Calculated properties

formula, space group, theory, remark, result
Y2Co2O7, Fd-3m, r²SCAN, -, shear modulus 96 GPa; Young's modulus of elasticity 250 GPa
La₆ThZr₇N₁₄, R3̄, r²SCAN, -, mass density 7.73 g/cc; cohesion energy 6.64 eV atom⁻¹; DOS at the Fermi level 0.262 per eV per atom
SnTcSb₁₀As₁₂Te₃₆, Pm, r2SCAN+rVV10, -, shear modulus 16 GPa; Young's modulus of elasticity 41 GPa
chalcopyrite BeSiAs₂, -, r2SCAN+rVV10, -, volume 18.8 Å³/atom
NbFeSn, P6̄2m, r²SCAN, the magnetic order is undecided, magnetic moment per atom 0.14 Bohr magnetons per atom
Na₃SbO, Cm, r2SCAN+rVV10, -, theoretical energy gap 1.08 eV
Mo₂Pd, C2/m, r²SCAN, -, shear modulus 85 GPa; Young's modulus of elasticity 229 GPa
Cs₅As₃O₁₀, C2/c, r2SCAN+rVV10, -, bulk modulus 27 GPa